Calculated properties

monoclinic La₃O₃Se [C2/m] / r2SCAN / shear modulus μ 27 GPa / modulus of elasticity in tension 70 GPa
CdGa4As4S [I-4] / HSE06 / calculated bandgap energy 1.22 eV
rhombohedral V₇Mo [R-3m], (02-21) slab / r2SCAN / specific surface energy 2.64 J/m2
SmMgPt [P-62m] / r2SCAN (remark: 4f moments left out) / net magnetization 0.00 μB/atom
monoclinic InS₂ [C2/m] / r2SCAN+rVV10 / incompressibility 38 GPa
cubic Nb₄Zn₂C [Fd-3m] / r2SCAN / E_form -0.29 eV per atom
ZnZrCl6 [P-31c] / HSE06 / calculated direct gap Eg^dir 4.64 eV
tetragonal Hf₃P [P4₂/n], (120) slab / r2SCAN / specific surface energy 2.06 J/m2
tetragonal Fe₆AlGe [P4/mmm] / r2SCAN / net magnetization 1.84 μB/atom
Ba4O3H2 [Cmce] / r2SCAN / net magnetization 0.00 μB/atom
rhombohedral Zn₅Se₄S [R3m], V(Zn)[0] defect, zinc chemical potential at its upper limit / r2SCAN / E_form 3.63 eV
orthorhombic Lu₃Fe₄Ge₄ [Immm] / r2SCAN / average vacancy-set energy 1.60 eV
orthorhombic ZnAlAsSe [Pmn2₁] / HSE06 / calculated direct gap Eg^dir 2.42 eV / crystal density 4.44 g/cm³ / energy relative to competing phases 5 meV atom⁻¹
NbCuGe [Pnma] / r2SCAN / crystal density 8.62 g/cm³ / energy relative to competing phases 15 meV atom⁻¹ / cohesive energy of the solid 5.06 eV per atom / total DOS at the Fermi energy 0.10 per eV per atom
rhombohedral MgAl₂Se₄ [R-3m], Se(Mg) defect / the study of a defect in DD-RSH-CAM (with r2SCAN+rVV10's lattice and size correction) / DD-RSH-CAM donor ionization energy 1.69 eV / min(ET − EV, EC − ET) for the deepest defect level in DD-RSH-CAM 1.05 eV
Zr2TiSi2 [P4/mbm] / r2SCAN / shear modulus μ 99 GPa / modulus of elasticity in tension 241 GPa